DFT results

- Cs2PtCl3F3 (Fmm2): r2SCAN+SOC (remark: doubtful) mean electron effective mass 1.19 m_e
- PtNa2H4 (I4/mmm): PBEsol mean electron effective mass 0.53 m_e